Calculated properties

Formula, System, Theory, Remark, Quadrupole coupling C_Q of ⁷¹Ga [MHz]
InGaZnO4 quenched into the amorphous state at 270 K ps⁻¹, "Ga atom (bonded to 4 O at 1.82 to 1.88 Å), defect-free, quenched sample 8", HSE06 on r2SCAN geometries, such values missed their lab check; a learned potential made the glass, 14.5